r2SCAN+rVV10 with HSE06 band edges predicts that Na on Mo's site in 2H-MoS2 in P63/mmc (in the growth that favours it most) (remark: further charges may be stable) has a formation energy (charge 0, Fermi level at VBM) of 4.68 eV, a formation energy (charge -1, Fermi level at VBM) of 4.91 eV, a formation energy (charge -2, Fermi level at VBM) of 5.84 eV and a formation energy (charge -3, Fermi level at VBM) of 7.24 eV.

r2SCAN with HSE06 band edges predicts that strontium on the magnesium site in double perovskite MgMoO6Sr2 in No. 87 (in the growth that favours it most) has a formation energy (charge +1, Fermi level at VBM) of 1.37 eV and a formation energy (charge 0, Fermi level at VBM) of 2.35 eV.

r2SCAN with HSE06 band edges predicts that lanthanum substituting for calcium in triclinic CaO5Si2 (site 2i at 0.11 0.53 0.21, in the growth that favours it most) (remark: further charges may be stable) has a formation energy (charge +1, Fermi level at VBM) of -3.54 eV.

r2SCAN+rVV10 with HSE06 band edges predicts that the selenium vacancy in Se2TeZn3 in No. 9 (site 4a at 0.39 0.42 0.13, in the growth that favours it most) (remark: further charges may be stable) has a formation energy (charge +2, Fermi level at VBM) of 0.32 eV, a formation energy (charge +1, Fermi level at VBM) of 1.68 eV and a formation energy (charge 0, Fermi level at VBM) of 2.19 eV.